Computed values

K2ScSbTe3S [Pm] (-1.2% uniaxial strain along [001]) was studied in PBEsol (remark: without LO-TO splitting), where its maximum zone-center phonon frequency (no LO-TO splitting) equals 241 cm⁻¹.

Within HISS, ordered In0.5Al1.5NP [P3m1] (remark: without LO-TO splitting) is found to have a maximum zone-center phonon frequency (no LO-TO splitting) of 747 cm⁻¹.